Computed values

ZnPd₂MgSr₂ (Ibam, orthorhombic) | r2SCAN | nearest neighbours (Pd–Zn): 2.63 Å | nearest neighbours (Mg–Pd): 2.70 Å | nearest neighbours (Sr–Pd): 3.17 Å
Mo₄Zr₉Si (P6₃/mmc, hexagonal) | r2SCAN | interband ε2 (3 eV): 19 | interband ε2 (5 eV): 10
AmCrO₄ (I4₁/amd, tetragonal) | r2SCAN+U | site moments (Cr): 0.96 μB | site moments (Am): 5.40 μB | site moments (O): -0.06 μB
Ni₅AsSe₂ (I4/mmm, tetragonal) | r2SCAN+rVV10 | permittivity at 633 nm (ε1): -9.2 | permittivity at 633 nm (ε2): 20
PtRhCoV (Pmmm, orthorhombic) | r2SCAN | elastic constant (C44): 190 GPa | elastic constant (C55): 166 GPa | elastic constant (C66): 147 GPa
Al₆AuGd₂Si₄ (R3̄m, rhombohedral) | r2SCAN | shear modulus: 50.8 GPa | Young's modulus: 128 GPa | Poisson ratio: 0.26 | density: 5.07 g/cm³ | hydrostatic bulk modulus: 88.4 GPa | universal anisotropy index: 0.32
NbI₂F₂ (Immm, orthorhombic) | r2SCAN+rVV10 | electron effective mass: 4.10 electron masses
Au₅PdSc₆ (Cmmm, orthorhombic) | r2SCAN | unscreened plasma energy of free electrons: 4.77 eV | least unscreened plasma energy over polarisations: 4.26 eV | lowest plasmon: 11.88 eV | plasmonic quality −ε1/ε2 at 633 nm: 0.70 | sunlight absorbed by an opaque piece: 39 % | daylight through a 10 nm film: 63 %
Ta₃GdO₉ (P2₁/m, monoclinic) | r2SCAN shifted to the HSE06 gap | refractive index at 589 nm (at 20° from c): 2.13 | refractive index at 589 nm (at 22° from a): 2.20 | refractive index at 589 nm (along b): 2.23
VBaSeS₂ (Amm2, orthorhombic) | r2SCAN | formation energy: -1.57 eV per atom
Ti₄C₂O (C2/m, monoclinic) | r2SCAN | states at the Fermi level: 0.41 per eV per atom
Co4Ir3 (I4/mmm) | r2SCAN | volume: 12.5 Å³ per atom
Mg2NiTa2O8 (C2/c) | r2SCAN+U shifted to the HSE06 gap | refractive index at long wavelengths: 1.99 | electronic permittivity: 3.97 | refractive index at 589 nm: 2.03 | birefringence at long wavelengths: 0.040 | birefringence at 589 nm: 0.042 | Abbe number: 38
Ni₂YCe₂Si₂ (R3̄m, rhombohedral) | r2SCAN | magnetic moment: 0.15 μB per atom
Cu3Au2Be2 (C2/m) | r2SCAN | reflectance (450 nm): 56 % | reflectance (550 nm): 69 % | reflectance (633 nm): 75 % | reflectance (650 nm): 75 %
α-Al₃Ce (P6₃/mmc, hexagonal) | r2SCAN | states at the Fermi level: 0.80 per eV per atom
Na₂MnS₂O₈ (C2/c, monoclinic) | r2SCAN+U | bulk modulus: 46 GPa
ZrScSi (P4/nmm, tetragonal) | r2SCAN | resistivity times mean free path along worst axis: 36.8 ×10⁻¹⁶ Ω m²
Ag₂Ba₆N (P2₁/c, monoclinic) | r2SCAN | electrons outside the atoms per formula unit: 0.23
W₂V₂Ta (R3̄m, rhombohedral) | r2SCAN | interband ε2 (3 eV): 18 | interband ε2 (5 eV): 21
Rh₃V₁₃ (Amm2, orthorhombic) | r2SCAN | shear modulus: 81.8 GPa | Young's modulus: 218 GPa | Poisson ratio: 0.33 | density: 7.63 g/cm³ | hydrostatic bulk modulus: 220 GPa | universal anisotropy index: 0.15
C₂₀H₁₀N₄O₂ (P1̄, triclinic) | r2SCAN+rVV10 | formation energy: -0.03 eV per atom
FeUSi (Pnma, orthorhombic) | r2SCAN | plasma frequency: 2.49 eV | rms Fermi velocity: 2.38 ×10⁵ m/s | resistivity times mean free path: 21.3 ×10⁻¹⁶ Ω m² | lowest plasma frequency: 2.21 eV | highest plasma frequency: 2.65 eV | resistivity times mean free path along best axis: 19.7 ×10⁻¹⁶ Ω m²
LiAcBiH (P3m1) | r2SCAN | electron mass (in the ab plane): 0.27 m_e | electron mass (along c): 0.56 m_e